r²SCAN gives Au3TlGe in Amm2 a ρ of 12.90 g/cc, a cohesive energy of the solid of 3.27 eV atom⁻¹ and a density of states at the Fermi level of 0.23 per eV per atom.

r2SCAN+rVV10 predicts that NaCaSb in F-43m has a ρ of 3.12 g/cc and a cohesive energy of the solid of 2.99 eV atom⁻¹.

PBE gives LiIr2Ga in Fm-3m a ρ of 14.47 g/cc, a decomposition energy ΔE$_{d}$ (compound minus competing phases) of 37 meV/atom, a cohesive energy of the solid of 5.02 eV atom⁻¹ and a density of states at the Fermi level of 0.82 per eV per atom.

r²SCAN predicts that hexagonal Ca$_{3}$SbN in P6$_{3}$/mmc has a ρ of 3.71 g/cc, a decomposition energy ΔE$_{d}$ (compound minus competing phases) of -126 meV/atom and a cohesive energy of the solid of 4.01 eV atom⁻¹.

r2SCAN+U gives NiO in Fm-3m a ρ of 6.78 g/cc and a decomposition energy ΔE$_{d}$ (compound minus competing phases) of -98 meV/atom. In experiments on it, the density is 6.67 g/cm³ (slightly nickel-deficient).

r²SCAN gives Sn3P4 in P21/c a ρ of 4.77 g/cc, a decomposition energy ΔE$_{d}$ (compound minus competing phases) of 3 meV/atom, a cohesive energy of the solid of 3.36 eV atom⁻¹ and a density of states at the Fermi level of 0.11 per eV per atom.

r²SCAN predicts that cubic Ru$_{2}$FeTi in Fm-3m has a ρ of 9.21 g/cc, a decomposition energy ΔE$_{d}$ (compound minus competing phases) of 43 meV/atom, a cohesive energy of the solid of 5.86 eV atom⁻¹ and a density of states at the Fermi level of 0.80 per eV per atom.

r²SCAN gives tetragonal Bi$_{2}$Rh$_{2}$Sr in I4/mmm a ρ of 9.40 g/cc, a decomposition energy ΔE$_{d}$ (compound minus competing phases) of 60 meV/atom, a cohesive energy of the solid of 3.87 eV atom⁻¹ and a density of states at the Fermi level of 0.63 per eV per atom.

r²SCAN gives ScInF6 in Fm-3m a ρ of 3.34 g/cc, a decomposition energy ΔE$_{d}$ (compound minus competing phases) of 5 meV/atom and a cohesive energy of the solid of 4.99 eV atom⁻¹.

r²SCAN gives orthorhombic VZn$_{2}$N$_{3}$ in Cmc2$_{1}$ a ρ of 5.40 g/cc, a decomposition energy ΔE$_{d}$ (compound minus competing phases) of -125 meV/atom and a cohesive energy of the solid of 4.26 eV atom⁻¹.

r2SCAN+rVV10 gives RbBiSe2 in R-3m a ρ of 5.94 g/cc, a decomposition energy ΔE$_{d}$ (compound minus competing phases) of -43 meV/atom and a cohesive energy of the solid of 3.11 eV atom⁻¹.

r²SCAN predicts that orthorhombic AuTlO$_{3}$ in Pnma has a ρ of 10.18 g/cc, a decomposition energy ΔE$_{d}$ (compound minus competing phases) of 50 meV/atom and a cohesive energy of the solid of 3.26 eV atom⁻¹.

rev-vdW-DF2 predicts that rhombohedral Ge$_{2}$O$_{3}$ in R-3 has a ρ of 4.66 g/cc and a decomposition energy ΔE$_{d}$ (compound minus competing phases) of 30 meV/atom.

r²SCAN predicts that monoclinic CrHo$_{2}$O$_{6}$ in P2$_{1}$/m (non-spin-polarized) has a ρ of 6.75 g/cc.

r2SCAN+rVV10 gives cubic ReCs$_{2}$Cl$_{6}$ in Fm-3m a ρ of 4.20 g/cc, a decomposition energy ΔE$_{d}$ (compound minus competing phases) of -134 meV/atom and a cohesive energy of the solid of 3.65 eV atom⁻¹.

r2SCAN+rVV10 predicts that orthorhombic ZnCsSbTe$_{3}$ in Cmcm has a ρ of 5.53 g/cc, a decomposition energy ΔE$_{d}$ (compound minus competing phases) of -12 meV/atom, a cohesive energy of the solid of 2.75 eV atom⁻¹ and a density of states at the Fermi level of 0.03 per eV per atom.

r²SCAN gives cubic OsZrTe in F-43m a ρ of 10.73 g/cc, a decomposition energy ΔE$_{d}$ (compound minus competing phases) of 196 meV/atom and a cohesive energy of the solid of 5.91 eV atom⁻¹.

r²SCAN predicts that LiPd2H2 in Immm has a ρ of 7.67 g/cc and a density of states at the Fermi level of 0.21 per eV per atom.

r²SCAN predicts that monoclinic Cr$_{3}$S$_{4}$ has a ρ of 3.90 g/cc and a density of states at the Fermi level of 0.17 per eV per atom. When Cr3S4 (C2/m) is measured, the density is 4.12 g/cm³ (brezinaite).

r2SCAN+D4 gives monoclinic YTeBr in P2$_{1}$/m a ρ of 4.59 g/cc and a decomposition energy ΔE$_{d}$ (compound minus competing phases) of 48 meV/atom.

r²SCAN predicts that rhombohedral TaHfC$_{2}$ in R-3m has a ρ of 13.58 g/cc, a decomposition energy ΔE$_{d}$ (compound minus competing phases) of -14 meV/atom, a cohesive energy of the solid of 8.32 eV atom⁻¹ and a density of states at the Fermi level of 0.27 per eV per atom. Measurements on Ta0.5Hf0.5C (alloy, rock salt, Fm-3m) find a density of 13.6 g/cm³ (X-ray diffraction).

r2SCAN+rVV10 predicts that BiSeCl in Pnma has a ρ of 6.57 g/cc and a cohesive energy of the solid of 2.96 eV atom⁻¹.

r2SCAN+D4 predicts that SbOBr in Ama2 has a ρ of 4.85 g/cc and a decomposition energy ΔE$_{d}$ (compound minus competing phases) of 30 meV/atom.

r2SCAN+rVV10 gives Ag2SrSiSe4 in I222 a ρ of 5.47 g/cc, a decomposition energy ΔE$_{d}$ (compound minus competing phases) of -3 meV/atom and a cohesive energy of the solid of 3.85 eV atom⁻¹.

r2SCAN+rVV10 gives tetragonal VBa$_{2}$KO$_{5}$ in I4/mcm a ρ of 4.76 g/cc and a cohesive energy of the solid of 5.57 eV atom⁻¹.

r²SCAN predicts that hexagonal Ga$_{3}$Er$_{5}$ in P6$_{3}$/mcm has a ρ of 8.63 g/cc, a decomposition energy ΔE$_{d}$ (compound minus competing phases) of 31 meV/atom and a density of states at the Fermi level of 0.92 per eV per atom.

r2SCAN+rVV10 predicts that orthorhombic Rh$_{3}$YSi$_{2}$ in Imma has a ρ of 8.06 g/cc, a decomposition energy ΔE$_{d}$ (compound minus competing phases) of -40 meV/atom, a cohesive energy of the solid of 6.37 eV atom⁻¹ and a density of states at the Fermi level of 0.16 per eV per atom.

r²SCAN predicts that hexagonal InMgLa in P-62m has a ρ of 5.36 g/cc, a decomposition energy ΔE$_{d}$ (compound minus competing phases) of -48 meV/atom, a cohesive energy of the solid of 3.22 eV atom⁻¹ and a density of states at the Fermi level of 0.14 per eV per atom.

PBEsol gives KBiF4 in R-3m a ρ of 5.26 g/cc.

r2SCAN+U gives trigonal FeSrNaF$_{6}$ in P3 a ρ of 3.92 g/cc and a decomposition energy ΔE$_{d}$ (compound minus competing phases) of 24 meV/atom.

r2SCAN+rVV10 predicts that trigonal Sn$_{5}$Sb$_{4}$Te$_{3}$ in P3m1 has a ρ of 6.75 g/cc, a decomposition energy ΔE$_{d}$ (compound minus competing phases) of 36 meV/atom, a cohesive energy of the solid of 3.11 eV atom⁻¹ and a density of states at the Fermi level of 0.44 per eV per atom.

r²SCAN predicts that TaCo2P3 in P-6m2 has a ρ of 8.31 g/cc, a decomposition energy ΔE$_{d}$ (compound minus competing phases) of 57 meV/atom, a cohesive energy of the solid of 5.22 eV atom⁻¹ and a density of states at the Fermi level of 0.57 per eV per atom.